- H interstitial near the Ge(110) interface with GeO2, 5.6 Å into the amorphous GeO2 from interface 2, bonded to 1 O at charge +1, bonded to 1 O at charge -1: HSE06 (remark: one site in one model; one charge is only metastable; its rebonding leaves an atom further out short of a bond; the H stays a proton, with its electrons on the stack's own atoms; this method missed its lab check; includes rebonding) vertical transition level relative to the Ge valence band maximum, q = 0 → +1 -0.14 eV, energy gained by relaxing the defect in charge state +1 from the geometry of charge state 0 0.95 eV, mass-weighted displacement ΔQ between charge states +1 and 0 12.5 amu^½ Å